Calculated properties

We ran HSE06@PBE on the NaGaTe₂ (1 0 1) surface in #140 (film thickness 10.4 Å) and found that its E_vac − E_CBM is 3.8 eV.
When an ultrathin sheet of InGaSSe in #160 (3L) is calculated with PBE+D3(BJ) (remark: doubtful), the E_vac − E_CBM is 5.3 eV.